crystal  case  method  remark  QCC C_Q for Zn-67 [MHz]
a-InGaZnO4 (cooling rate 3 K/ps)  Zn atom (bonded to 5 O at 1.92 to 2.38 Å), defect-free quenched configuration #3  r2SCAN with semicore states  such values missed their lab check; a learned potential made the glass  -22.3